Calculated properties

Ba2 Sn2 Te1 (I4/mmm, #139) was studied in r2SCAN, where its density equals 5.52 g/cm3, its E_compound − E_competing phases equals 139 meV/atom, its atomisation energy per atom equals 3.70 eV/atom and its total density of states (TDOS) at E_F equals 0.44 per eV per atom.
The (10-10) surface of TiSi7C8 (P3m1) was studied in r2SCAN, where its specific surface energy equals 2.33 J/m2.
Within r2SCAN, Ba1 Cr1 H6 Ru1 (Cc, #9) is found to have an E_form of -0.32 eV/atom.
Within r2SCAN, Al2 N3 Na1 Zn1 (Pnnm, #58) is found to have an E_form of -0.95 eV/atom.
La2 O5 Sb1 (P-1, #2) was studied in r²SCAN+rVV10, where its calculated minimum direct band gap equals 3.32 eV.
Within r2SCAN, Ba2RuNbO6 (I41/amd) is found to have an atomic volume of 13.4 Å³/atom.
Within r2SCAN, B12 C2 Si1 (Cm, #8) is found to have a net magnetic moment μ of 0.00 μ_B/atom.
Co1 Ga2 Se3 (P-3m1, #164) was studied in r²SCAN+rVV10, where its site magnetic moment (max.) equals 1.97 Bohr magnetons, its saturation magnetic polarisation J_s equals 0.06 T, its absolute value of the spin polarization at E_F equals 2 % and its FM stabilisation energy against the most favourable competing order equals -11 meV per magnetic atom.
Within r2SCAN, Ni1 W3 (P4/mmm, #123) is found to have an E_form of 0.02 eV/atom.
Within the RPA on the rivals' mixture (on r²SCAN's orbitals), Al3 In2 N5 (Cmc21, #36) is found to have an E_RPA(compound) − E_RPA(competing phases) of 25 meV/atom.
Within r²SCAN+rVV10, Ac1 Bi2 Na3 Se6 (C2/m, #12) is found to have an atomic volume of 27.6 Å³/atom.
Within a learned potential, on a structure that the potential relaxed and DFT didn't, B2 Ni5 Pd10 (I4/m, #87) is found to have a MLIP-relaxed volume (no DFT relaxation) of 12.79 Å³/atom, a MLIP formation energy (MLIP-relaxed structure, no DFT relaxation) of -0.101 eV/atom and a ΔE_MLIP vs. competing phases (MLIP-relaxed, not DFT-relaxed) of 60 meV/atom.